[PBE0-D3(BJ) on r2SCAN+rVV10 geometries] Si-rich a-SiN:H with 13 at.% H (Si52N56H16 model), reaction Si-N + HCl → Si-Cl + H-N of one molecule with one Si-N bond, at one 1.73 Å bond picked as typical, with the attacked Si bonded to 1 H, 2 N and 1 Si, and the leaving N to 3 Si at angles of 108° and 127° to the bond (remark: barely checked against measurements; the glass is a bond-switching model; probably about 0.2 eV too low, to judge by coupled cluster on molecules; the highest of 2 saddles; the attacked bond doesn't fully break; a higher saddle may lie on the way): transition-state energy relative to the gas-phase molecule and pristine glass = 1.17 eV, reaction barrier measured from the molecule's most stable state beside the bond = 1.67 eV
[PBE0-D3(BJ) on r2SCAN+rVV10 geometries] amorphous Si28B6P4O75 (BPSG, 3 B : 2 P : 14 Si), reaction B-O + H2S → B-SH + H-O of one molecule with one B-O bond, at one 1.36 Å bond picked as typical, with the attacked B bonded to 3 O, and the leaving O to 1 B and 1 Si at an angle of 137° to the bond (remark: barely checked against measurements; the glass is a bond-switching model; probably about 0.2 eV too low, to judge by coupled cluster on molecules; the attacked bond doesn't fully break): transition-state energy relative to the gas-phase molecule and pristine glass = 1.84 eV, reaction barrier measured from the molecule's most stable state beside the bond = 1.79 eV